Calculated properties

We ran r²SCAN on a (11-20) thin film of InAu$_{2}$SbBi$_{2}$ (about 9 Å thick (on the ordered crystal's own axes), with Al for the outermost In) and found that its calculated band gap is 0.0 eV.